Simulation summary

compound; system; theory; remark; result
bare Ir(111); ordered monolayer of the phosphonic acid C2H7O3P (R-PO(OH)2 → RPO3H* + ½ H2, R = ethyl); r2SCAN+rVV10 on rev-vdW-DF2 geometries; this kind of calculation missed its lab check; surface density that minimises the energy per adsorbed molecule (3.93, 4.49 and 5.24 compared) 3.93 molecules/nm²
clean GaN(10-10) surface; ordered monolayer of the thiol C4H10S (R-SH → RS* + H*, R = butyl, H* on a surface anion); BEEF-vdW on rev-vdW-DF2 geometries; this kind of calculation missed its lab check; surface density that minimises the energy per adsorbed molecule (2.43, 3.04 and 4.06 compared) 2.43 molecules/nm²
bare (1-102) surface of α-Al₂O₃; ordered monolayer of the amine C8H19N (R-NH2 → RNH2*, R = octyl); optB88-vdW on rev-vdW-DF2 geometries; this kind of calculation missed its lab check; grafting density σ with the lower energy per molecule (tested at 2.74 and 4.11) 4.11 molecules/nm²
H/Si(110) (1 ML, on-top sites); ordered monolayer of the alkyne C6H10 (Si-H* + R-C≡CH → Si-CH=CHR*, R = butyl); optB88-vdW on rev-vdW-DF2 geometries; this kind of calculation missed its lab check; grafting density σ with the lower energy per molecule (tested at 3.19 and 4.79) 3.19 molecules/nm²